{"formula": "strontium yttrium sulfide (SrY2S4)", "sg": "Cmcm", "case": "point defect H_i", "xc": "DD-RSH-CAM", "charge-state transition level (−1/+1) referenced to the VBM [eV]": 2.56, "charge-state transition level (−1/+1) under the CBM [eV]": 0.17}